Relaxed structures from a DFT study of one impact of a neutral 5 eV O atom on a monolayer of MoS2; incident along the normal, aimed at a point 0.1 Å from the highest Mo atom, on a line that passes 1.77 Å from S at the top and 1.80 Å from S at the top

They can include metastable forms, forms that only their symmetry keeps from distorting, and reference structures, such as a clean host or a free molecule. Many lattices were held, and may come from another functional. Learned potentials proposed many of the starting structures, and made any amorphous part.

A slab after an impact (36 Mo, 1 O and 72 S atoms), relaxed in r2SCAN:
109
Lattice="-19.0391 0 0 -9.5196 -16.4884 0 0 0 17.1" pbc="T T F"
S -23.791 -15.566 2.013
S -20.619 -15.567 2.014
S -17.447 -15.567 2.013
S -14.273 -15.566 2.011
S -26.963 -15.547 1.997
S -11.102 -15.548 1.995
S -25.377 -12.813 2.014
S -22.205 -12.818 2.015
S -19.033 -12.818 2.015
S -15.86 -12.817 2.013
S -12.688 -12.813 2.012
S -9.513 -12.812 2.013
S -23.792 -10.069 2.017
S -20.619 -10.07 2.016
S -17.445 -10.07 2.016
S -14.272 -10.068 2.017
S -11.099 -10.068 2.016
S -7.926 -10.068 2.016
S -22.209 -7.326 2.015
S -19.032 -7.323 2.016
S -15.855 -7.325 2.017
S -12.684 -7.322 2.018
S -9.513 -7.322 2.018
S -6.341 -7.323 2.016
S -20.635 -4.587 1.999
S -17.428 -4.587 2
S -14.267 -4.578 2.016
S -11.098 -4.576 2.017
S -7.928 -4.576 2.016
S -4.758 -4.578 2.014
S -19.032 -1.827 2.019
S -15.841 -1.835 1.999
S -12.681 -1.829 2.015
S -9.514 -1.828 2.015
S -6.345 -1.828 2.012
S -3.184 -1.834 1.996
Mo -19.032 -3.692 3.548
Mo -17.417 -0.894 3.548
Mo -1.608 -0.894 3.546
Mo -22.205 -14.65 3.57
Mo -19.032 -14.651 3.57
Mo -15.859 -14.65 3.568
Mo -25.381 -14.646 3.566
Mo -12.683 -14.647 3.564
Mo -9.513 -14.649 3.562
Mo -23.791 -11.902 3.572
Mo -20.619 -11.902 3.571
Mo -17.446 -11.902 3.571
Mo -14.273 -11.902 3.571
Mo -11.1 -11.9 3.57
Mo -7.925 -11.901 3.571
Mo -22.205 -9.155 3.573
Mo -19.032 -9.155 3.572
Mo -15.859 -9.155 3.573
Mo -12.685 -9.154 3.574
Mo -9.512 -9.154 3.573
Mo -6.34 -9.154 3.573
Mo -20.623 -6.406 3.568
Mo -17.441 -6.406 3.57
Mo -14.271 -6.408 3.574
Mo -11.099 -6.406 3.575
Mo -7.926 -6.406 3.574
Mo -4.754 -6.408 3.572
Mo -15.858 -3.659 3.566
Mo -12.684 -3.658 3.574
Mo -9.513 -3.659 3.573
Mo -6.342 -3.658 3.571
Mo -3.168 -3.659 3.564
Mo -14.27 -0.914 3.567
Mo -11.099 -0.91 3.572
Mo -7.927 -0.91 3.57
Mo -4.755 -0.914 3.564
S -19.032 -1.826 5.02
S -26.966 -15.566 5.12
S -23.794 -15.567 5.123
S -20.619 -15.566 5.127
S -17.445 -15.566 5.126
S -14.271 -15.567 5.12
S -11.1 -15.568 5.119
S -25.378 -12.818 5.127
S -22.206 -12.819 5.128
S -19.032 -12.819 5.127
S -15.859 -12.82 5.126
S -12.686 -12.819 5.125
S -9.513 -12.821 5.124
S -23.792 -10.071 5.129
S -20.618 -10.071 5.129
S -17.446 -10.071 5.129
S -14.272 -10.071 5.129
S -11.099 -10.071 5.129
S -7.926 -10.071 5.13
S -22.206 -7.323 5.129
S -19.033 -7.321 5.126
S -15.858 -7.323 5.13
S -12.685 -7.323 5.131
S -9.512 -7.323 5.13
S -6.34 -7.322 5.13
S -20.619 -4.573 5.122
S -17.446 -4.573 5.124
S -14.274 -4.573 5.128
S -11.098 -4.574 5.131
S -7.926 -4.574 5.129
S -4.751 -4.572 5.125
S -15.86 -1.825 5.122
S -12.685 -1.826 5.128
S -9.512 -1.825 5.128
S -6.34 -1.825 5.125
S -3.166 -1.824 5.12
O -19.032 -1.825 6.498
